[DFT-PBEsol] Ag5AuInSn [I212121]: average bond length from Au to its 12 closest atoms = 2.943 Å
[DFT-PBE] SnSi5C6 [R3]: calculated largest E_g near the Fermi energy = 2.406 eV, calculated energy separation between the highest filled and lowest empty states = 2.406 eV
[DFT-PBEsol] alpha-molybdenum diboride [P6/mmm], (11-20) slab, 10.6 Å film: D(E) averaged from about 0.2 eV below to about 0.2 eV above E_F = 0.511 states/eV per atom
[DFT-PBE] monoclinic AlAs5In4 [Cm], neutral As antisite on the In site (AsIn) (site 3 of 4), 30-atom cell (remark: doubtful): total spin moment per cell = 0.222 Bohr magnetons, highest spin moment of any atom = 0.025 Bohr magnetons
[DFT (r2SCAN)] hexagonal HfTi3 [P6_3/mmc], (0001) slab, 9.3 Å film: γ_surf = 2.10 J/m^2
[LAK] monoclinic N2OSiTi [Cc] (remark: doubtful: it includes the strain energy of another functional's geometry): heat of formation = -1.92 eV/atom
[PW91] GaInS2, ultrathin sheet (remark: doubtful: it includes the strain energy of another functional's geometry): mixing energy relative to isostructural InS and GaS sheets = 7.746 meV atom⁻¹
[DFT-PBEsol] Al3PAsSb [Cm]: cell parameter a = 13.51 Å, cell length b = 4.075 Å, unit-cell parameter c = 5.754 Å
[MACE-MPA-0 (machine-learned potential)] Sn2GeSi5 [Pmm2], neutral Si-on-Ge antisite, 32-atom cell, from the pure elements: E_f = 0.01 eV
[PET-OMAD-S (machine-learned potential)] CuGeAs [F-43m], neutral As-on-Cu antisite, 24-atom cell, from the pure elements: E_f = 1.21 eV
[DFT-PBE] tetragonal AgAsFe [P4/nmm], (001) slab, 6.1 Å film (remark: doubtful): D(E) averaged from about 0.2 eV below to about 0.2 eV above E_F = 0.562 states/eV per atom
[DFT-PBEsol] orthorhombic AsMg3P [Cmme]: m_e* = 0.28 m_0